{"formula": "a free-standing (111) film of 2 cation layers cut from polar orthorhombic (Pca21) HfO2", "case": "polar axis c, with 4 H2O taken up on each face per 45 Å² cell", "xc": "r2SCAN+rVV10", "remark": "not checked against measurements", "interplanar spacing of cation planes 1 and 2, indexed from the surface the polarization points toward [Å]": 2.980}
{"formula": "antipolar Pbca Hf0.5Zr0.5O2 (010) slab in vacuum (6 cation layers)", "case": "indexed on a 10.0 × 5.2 × 5.1 Å cell, Hf and Zr in alternate planes, in-plane lattice relaxed, with areas as cut, bare", "xc": "r2SCAN+rVV10", "remark": "not checked against measurements", "interlayer spacing between cation layers 1 and 2 (numbered from the surface with the higher vacuum level) [Å]": 2.508, "interlayer spacing between cation layers 2 and 3 (numbered from the surface with the higher vacuum level) [Å]": 2.621, "interlayer spacing between cation layers 3 and 4 (numbered from the surface with the higher vacuum level) [Å]": 2.605, "interlayer spacing between cation layers 4 and 5 (numbered from the surface with the higher vacuum level) [Å]": 2.631, "interlayer spacing between cation layers 5 and 6 (numbered from the surface with the higher vacuum level) [Å]": 2.532}
{"formula": "a free-standing (11-20) film of 6 cation layers cut from wurtzite (P63mc) ZnO", "case": "bare", "xc": "r2SCAN+rVV10", "remark": "not checked against measurements", "mean interplanar spacing of cation planes 1 and 2 over both film surfaces, indexed from each surface inwards [Å]": 1.327, "mean interplanar spacing of cation planes 2 and 3 over both film surfaces, indexed from each surface inwards [Å]": 1.703, "mean interplanar spacing of cation planes 3 and 4 over both film surfaces, indexed from each surface inwards [Å]": 1.557}
{"formula": "free-standing (110) film of 8 cation layers cut from zinc blende (F-43m) AlN", "case": "indices defined for lattice constants 4.4, 4.4, 4.4 Å, nothing adsorbed", "xc": "r2SCAN+rVV10", "remark": "not checked against measurements", "mean interplanar spacing of cation planes 1 and 2 over both film surfaces, indexed from each surface inwards [Å]": 1.303, "mean interplanar spacing of cation planes 2 and 3 over both film surfaces, indexed from each surface inwards [Å]": 1.603, "mean interplanar spacing of cation planes 3 and 4 over both film surfaces, indexed from each surface inwards [Å]": 1.525, "mean interplanar spacing of cation planes 4 and 5 over both film surfaces, indexed from each surface inwards [Å]": 1.553}
{"formula": "freestanding (101)-oriented rutile SnO2 (P42/mnm) film 7 cation layers thick", "case": "unpassivated", "xc": "r2SCAN+rVV10", "remark": "not checked against measurements", "mean interplanar spacing of cation planes 1 and 2 over both film surfaces, indexed from each surface inwards [Å]": 2.609, "mean interplanar spacing of cation planes 2 and 3 over both film surfaces, indexed from each surface inwards [Å]": 2.667, "mean interplanar spacing of cation planes 3 and 4 over both film surfaces, indexed from each surface inwards [Å]": 2.652}
{"formula": "free-standing fluorite (Fm-3m) CeO2(100) slab with 5 cation layers", "case": "unpassivated", "xc": "r2SCAN+rVV10", "remark": "not checked against measurements", "mean interplanar spacing of cation planes 1 and 2 over both film surfaces, indexed from each surface inwards [Å]": 2.748, "mean interplanar spacing of cation planes 2 and 3 over both film surfaces, indexed from each surface inwards [Å]": 2.726}
{"formula": "antipolar Pbca ZrO2 (201) slab in vacuum (3 cation layers)", "case": "indices defined for lattice constants 10.1, 5.3, 5.1 Å, nothing adsorbed", "xc": "r2SCAN+rVV10", "remark": "not checked against measurements; the film left that phase as it relaxed, and what it became depends on the search", "mean interplanar spacing of cation planes 1 and 2 over both film surfaces, indexed from each surface inwards [Å]": 1.644}
{"formula": "a free-standing (0001) film of 4 cation layers cut from hexagonal (P-3m1) La2O3", "case": "indexed on a 3.9 × 3.9 × 6.1 Å cell, in-plane lattice relaxed, with areas as cut, bare", "xc": "r2SCAN+rVV10", "remark": "not checked against measurements", "mean interplanar spacing of cation planes 1 and 2 over both film surfaces, indexed from each surface inwards [Å]": 3.068, "mean interplanar spacing of cation planes 2 and 3 over both film surfaces, indexed from each surface inwards [Å]": 3.166}
{"formula": "(100) slab in vacuum with 6 cation layers cleaved from bulk α-PbO2-type TiO2 (space group Pbcn)", "case": "indices defined for lattice constants 4.5, 5.5, 4.9 Å, nothing adsorbed", "xc": "r2SCAN+rVV10", "remark": "not checked against measurements", "mean interplanar spacing of cation planes 1 and 2 over both film surfaces, indexed from each surface inwards [Å]": 2.239, "mean interplanar spacing of cation planes 2 and 3 over both film surfaces, indexed from each surface inwards [Å]": 2.256, "mean interplanar spacing of cation planes 3 and 4 over both film surfaces, indexed from each surface inwards [Å]": 2.262}
{"formula": "freestanding Ga2O3 membrane with (100) faces and 6 cation layers, taken from the β polymorph (C2/m)", "case": "indexing cell 12.2 × 3.0 × 5.8 Å, surface cell 2×1, HF coverage per face: 2 per 35 Å²", "xc": "r2SCAN+rVV10", "remark": "not checked against measurements", "mean interplanar spacing of cation planes 1 and 2 over both film surfaces, indexed from each surface inwards [Å]": 2.969, "mean interplanar spacing of cation planes 2 and 3 over both film surfaces, indexed from each surface inwards [Å]": 2.982, "mean interplanar spacing of cation planes 3 and 4 over both film surfaces, indexed from each surface inwards [Å]": 2.969}
{"formula": "5-cation-layer free-standing (110) slab of NaCl-type GaN (Fm-3m)", "case": "unpassivated", "xc": "r2SCAN+rVV10", "remark": "not checked against measurements; it may have no barrier to the lower form; only metastable", "mean interplanar spacing of cation planes 1 and 2 over both film surfaces, indexed from each surface inwards [Å]": 1.336, "mean interplanar spacing of cation planes 2 and 3 over both film surfaces, indexed from each surface inwards [Å]": 1.569}